the reaction SiH2N(CH3)2* → N(CH3)2* + SiH2* on W(110) / harmonic transition-state theory on r²SCAN+rVV10//rev-vdW-DF2 (remark: the same calculation in rev-vdW-DF2 missed its lab check on barriers) / decadic logarithm of the forward rate coefficient in s⁻¹ at 200 °C 9.9 / decadic logarithm of the forward rate coefficient in s⁻¹ at 300 °C 10.6 / decadic logarithm of the forward rate coefficient in s⁻¹ at 400 °C 11.1 / log10 of the reverse rate constant in s⁻¹ at 300 °C, per site at unit coverages 5.6
the reaction acac* → CH3C(O)CHC(CH2)O* + H* on Mo(321), acac: acetylacetonate / harmonic transition-state theory on rev-vdW-DF2 (remark: this method missed its lab check on barriers) / decadic logarithm of the forward rate coefficient in s⁻¹ at 200 °C 10.0 / decadic logarithm of the forward rate coefficient in s⁻¹ at 300 °C 10.5 / decadic logarithm of the forward rate coefficient in s⁻¹ at 400 °C 10.9 / log10 of the reverse rate constant in s⁻¹ at 300 °C, per site at unit coverages 4.2
surface reaction CH$_{3}$NC(CH$_{3}$)NCH$_{2}$* + O* ⟶ CH$_{3}$NC(CH$_{3}$)NCH* + OH* on the Ru(10-11) slab / harmonic transition-state theory on RPBE//rev-vdW-DF2 / log10 of the site-normalized forward rate constant in s⁻¹ at unit coverages, 200 °C 0.5 / log10 of the site-normalized forward rate constant in s⁻¹ at unit coverages, 300 °C 2.7 / log10 of the site-normalized forward rate constant in s⁻¹ at unit coverages, 400 °C 4.3 / log10 of the reverse rate constant in s⁻¹ at 300 °C, per site at unit coverages 3.4
the reaction Mo(Cp)* → Mo* + (Cp)* on Mo/N-terminated β-Mo2N(001) / harmonic transition-state theory on rev-vdW-DF2 (remark: this method missed its lab check on barriers; no saddle, and the path may rise further) / decadic logarithm of the forward rate coefficient in s⁻¹ at 200 °C 2.5 / decadic logarithm of the forward rate coefficient in s⁻¹ at 300 °C 4.3 / decadic logarithm of the forward rate coefficient in s⁻¹ at 400 °C 5.6 / log10 of the reverse rate constant in s⁻¹ at 300 °C, per site at unit coverages 10.5
*Al(CH$_{3}$)$_{3}$F → *Al(CH$_{3}$)$_{3}$ + *F over Rh(111) / harmonic transition-state theory on RPBE//rev-vdW-DF2 (remark: a bond is so stretched that an adsorbate may be little more than its pieces; a pose with a barely broken bond is lower; only an estimate, as no saddle converged) / decadic logarithm of the forward rate coefficient in s⁻¹ at 200 °C 4.0 / decadic logarithm of the forward rate coefficient in s⁻¹ at 300 °C 5.3 / decadic logarithm of the forward rate coefficient in s⁻¹ at 400 °C 6.3
reaction RuCl3* → RuCl2* + Cl* on Ru/Si-terminated CsCl-type RuSi(110) / harmonic transition-state theory on r²SCAN+rVV10//rev-vdW-DF2 (remark: the same calculation in rev-vdW-DF2 missed its lab check on barriers; the saddle has no imaginary mode on a rigid slab) / decadic logarithm of the forward rate coefficient in s⁻¹ at 200 °C 9.5 / decadic logarithm of the forward rate coefficient in s⁻¹ at 300 °C 10.1 / decadic logarithm of the forward rate coefficient in s⁻¹ at 400 °C 10.6 / log10 of the reverse rate constant in s⁻¹ at 300 °C, per site at unit coverages 7.6
formation of N(CH$_{3}$)$_{2}$* and SiF$_{2}$* from SiF$_{2}$N(CH$_{3}$)$_{2}$* on (021)-oriented C49-TiSi$_{2}$ with silicon termination (axis convention a < c < b) / harmonic transition-state theory on RPBE//rev-vdW-DF2 / decadic logarithm of the forward rate coefficient in s⁻¹ at 200 °C 9.8 / decadic logarithm of the forward rate coefficient in s⁻¹ at 300 °C 10.5 / decadic logarithm of the forward rate coefficient in s⁻¹ at 400 °C 11.1 / log10 of the reverse rate constant in s⁻¹ at 300 °C, per site at unit coverages 7.5
reaction SiCl4* → SiCl3* + Cl* on Si-terminated PtSi(011) (axes b < a < c) precovered with 15.8 Si per nm², 1.58 nm² cell / harmonic transition-state theory on RPBE//rev-vdW-DF2 (remark: the search may have missed a lower arrangement of the layer; may be too fast, as any rise to the separated fragments isn't counted; the reactant is unbound in this method, so this means little) / decadic logarithm of the forward rate coefficient in s⁻¹ at 200 °C 2.3 / decadic logarithm of the forward rate coefficient in s⁻¹ at 300 °C 4.0 / decadic logarithm of the forward rate coefficient in s⁻¹ at 400 °C 5.2
the reaction CH2NH2* → CH2NH* + H* on Al-terminated Al3Ta(110) / harmonic transition-state theory on optB88-vdW//rev-vdW-DF2 (remark: the same calculation in rev-vdW-DF2 missed its lab check on barriers) / decadic logarithm of the forward rate coefficient in s⁻¹ at 200 °C 2.9 / decadic logarithm of the forward rate coefficient in s⁻¹ at 300 °C 4.7 / decadic logarithm of the forward rate coefficient in s⁻¹ at 400 °C 5.9 / log10 of the reverse rate constant in s⁻¹ at 300 °C, per site at unit coverages 8.6
reaction N2* → 2 N* on Si-terminated ZrSi2(021) (axes c < a < b) / harmonic transition-state theory on optB88-vdW//rev-vdW-DF2 (remark: the same calculation in rev-vdW-DF2 missed its lab check on barriers) / decadic logarithm of the forward rate coefficient in s⁻¹ at 200 °C 2.3 / decadic logarithm of the forward rate coefficient in s⁻¹ at 300 °C 3.9 / decadic logarithm of the forward rate coefficient in s⁻¹ at 400 °C 5.0 / log10 of the reverse rate constant in s⁻¹ at 300 °C, per site at unit coverages -13.8 / log10 of the reactive sticking coefficient at 300 °C -8.4
(CH3)2NNH2* → CH3N(CH3)NH* + H* on N/Ti-terminated TiN(100) / harmonic transition-state theory on rev-vdW-DF2 (remark: this method missed its lab check on barriers) / decadic logarithm of the forward rate coefficient in s⁻¹ at 200 °C 6.5 / decadic logarithm of the forward rate coefficient in s⁻¹ at 300 °C 7.5 / decadic logarithm of the forward rate coefficient in s⁻¹ at 400 °C 8.2 / log10 of the reverse rate constant in s⁻¹ at 300 °C, per site at unit coverages 8.1 / log10 of the reactive sticking coefficient at 300 °C -0.9
rearrangement of adsorbed Ta(NH)Cl to adsorbed Ta(HCl)N on the N-terminated (10-11) surface of ε-TaN / harmonic transition-state theory on RPBE//rev-vdW-DF2 (remark: only an estimate, as no saddle converged) / decadic logarithm of the forward rate coefficient in s⁻¹ at 200 °C -15.3 / decadic logarithm of the forward rate coefficient in s⁻¹ at 300 °C -10.2 / decadic logarithm of the forward rate coefficient in s⁻¹ at 400 °C -6.7 / log10 of the reverse rate constant in s⁻¹ at 300 °C 10.5
reaction W((CH3)3CN)2* → W((CH3)3CN)* + (CH3)3CN* on Si-terminated tetragonal WSi2(112) / harmonic transition-state theory on r²SCAN+rVV10//rev-vdW-DF2 (remark: the same calculation in rev-vdW-DF2 missed its lab check on barriers; a much lower path may exist) / decadic logarithm of the forward rate coefficient in s⁻¹ at 200 °C -6.5 / decadic logarithm of the forward rate coefficient in s⁻¹ at 300 °C -3.0 / decadic logarithm of the forward rate coefficient in s⁻¹ at 400 °C -0.6 / log10 of the reverse rate constant in s⁻¹ at 300 °C, per site at unit coverages -3.0
decomposition of adsorbed star-like C4 to adsorbed CCC and an adsorbed C atom over Si-terminated CoSi$_{2}$(111), star-C4: three bare carbon atoms around a fourth / harmonic transition-state theory on optB88-vdW//rev-vdW-DF2 (remark: the same calculation in rev-vdW-DF2 missed its lab check on barriers; the surface itself rearranges) / decadic logarithm of the forward rate coefficient in s⁻¹ at 200 °C 1.0 / decadic logarithm of the forward rate coefficient in s⁻¹ at 300 °C 3.2 / decadic logarithm of the forward rate coefficient in s⁻¹ at 400 °C 4.7
AlH(CH$_{3}$)$_{2}$(a) → Al(CH$_{3}$)$_{2}$(a) + H(a) on the Al-terminated (100) face of RuAl / harmonic transition-state theory on rev-vdW-DF2 (remark: this method missed its lab check on barriers) / decadic logarithm of the forward rate coefficient in s⁻¹ at 200 °C 2.9 / decadic logarithm of the forward rate coefficient in s⁻¹ at 300 °C 4.8 / decadic logarithm of the forward rate coefficient in s⁻¹ at 400 °C 6.2 / log10 of the reverse rate constant in s⁻¹ at 300 °C, per site at unit coverages 11.3 / log10 of the reactive sticking coefficient at 300 °C 0.0
P(CH$_{3}$)$_{3}$ ligand transfer from adsorbed Cu(P(CH$_{3}$)$_{3}$)(acac) to the Cu(111) surface leaving adsorbed Cu(acac), acac: acetylacetonate / harmonic transition-state theory on RPBE//rev-vdW-DF2 (remark: the reactant is unbound in this method, so this means little) / decadic logarithm of the forward rate coefficient in s⁻¹ at 200 °C 5.4 / decadic logarithm of the forward rate coefficient in s⁻¹ at 300 °C 6.6 / decadic logarithm of the forward rate coefficient in s⁻¹ at 400 °C 7.4
the reaction CH3CNCH* → CH2CNCH* + H* on Ir(111) / harmonic transition-state theory on r²SCAN+rVV10//rev-vdW-DF2 (remark: the same calculation in rev-vdW-DF2 missed its lab check on barriers) / decadic logarithm of the forward rate coefficient in s⁻¹ at 200 °C 8.1 / decadic logarithm of the forward rate coefficient in s⁻¹ at 300 °C 8.9 / decadic logarithm of the forward rate coefficient in s⁻¹ at 400 °C 9.5 / log10 of the reverse rate constant in s⁻¹ at 300 °C, per site at unit coverages 7.3
reaction MoBr* → Mo* + Br* on Si-terminated tetragonal MoSi2(112) precovered with 7.3 Si per nm², 1.24 nm² cell / harmonic transition-state theory on rev-vdW-DF2 (remark: this method missed its lab check on clean surfaces' barriers; the search may have missed a lower arrangement of the layer; only an estimate, as no saddle converged) / decadic logarithm of the forward rate coefficient in s⁻¹ at 200 °C 8.7 / decadic logarithm of the forward rate coefficient in s⁻¹ at 300 °C 9.3 / decadic logarithm of the forward rate coefficient in s⁻¹ at 400 °C 9.8
AlH$_{2}$(N(CH$_{3}$)$_{2}$)* → AlH$_{2}$* + N(CH$_{3}$)$_{2}$* on Al/Sc-terminated Al$_{3}$Sc(111) / harmonic transition-state theory on r²SCAN+rVV10//rev-vdW-DF2 (remark: the same calculation in rev-vdW-DF2 missed its lab check on barriers) / decadic logarithm of the forward rate coefficient in s⁻¹ at 200 °C 5.9 / decadic logarithm of the forward rate coefficient in s⁻¹ at 300 °C 7.2 / decadic logarithm of the forward rate coefficient in s⁻¹ at 400 °C 8.1 / log10 of the reverse rate constant in s⁻¹ at 300 °C, per site at unit coverages 8.8 / log10 of the reactive sticking coefficient at 300 °C 0.0
reaction Al(N(CH3)2)Cl* → Al(N(CH3)2)* + Cl* on Al-terminated θ-CuAl2(001) / harmonic transition-state theory on optB88-vdW//rev-vdW-DF2 (remark: the same calculation in rev-vdW-DF2 missed its lab check on barriers; the surface itself rearranges) / decadic logarithm of the forward rate coefficient in s⁻¹ at 200 °C 4.0 / decadic logarithm of the forward rate coefficient in s⁻¹ at 300 °C 5.5 / decadic logarithm of the forward rate coefficient in s⁻¹ at 400 °C 6.6 / log10 of the reverse rate constant in s⁻¹ at 300 °C, per site at unit coverages 10.1
the reaction AlH(CH3)2Br* → AlH(CH3)Br* + CH3* on Al-terminated Al3Ti(110) / harmonic transition-state theory on optB88-vdW//rev-vdW-DF2 (remark: the same calculation in rev-vdW-DF2 missed its lab check on barriers; the saddle is mainly another motion than the bond's breaking) / decadic logarithm of the forward rate coefficient in s⁻¹ at 200 °C 9.9 / decadic logarithm of the forward rate coefficient in s⁻¹ at 300 °C 10.3 / decadic logarithm of the forward rate coefficient in s⁻¹ at 400 °C 10.7 / log10 of the reverse rate constant in s⁻¹ at 300 °C, per site at unit coverages 8.2
dissociation of adsorbed CoH into adsorbed Co and H on Co(0001) / harmonic transition-state theory on RPBE//rev-vdW-DF2 (remark: the saddle is mainly another motion than the bond's breaking) / decadic logarithm of the forward rate coefficient in s⁻¹ at 200 °C 12.5 / decadic logarithm of the forward rate coefficient in s⁻¹ at 300 °C 12.6 / decadic logarithm of the forward rate coefficient in s⁻¹ at 400 °C 12.7 / log10 of the reverse rate constant in s⁻¹ at 300 °C, per site at unit coverages 10.2